{"formula": "InGaZnO₄ in the amorphous state", "case": "O atom (bonded to 1 In, 1 Ga and 1 Zn; 1.94 Å from the defect) at interstitial H (charge +1; as a hydroxyl; nearest metals Ga at 2.3 Å, Zn at 2.5 Å, Zn at 2.5 Å, In at 2.6 Å and Zn at 2.7 Å)", "xc": "LAK on r2SCAN geometries", "remark": "such values missed their lab check; a learned potential made the glass", "¹⁷O quadrupolar coupling constant C_Q [MHz]": 4.72}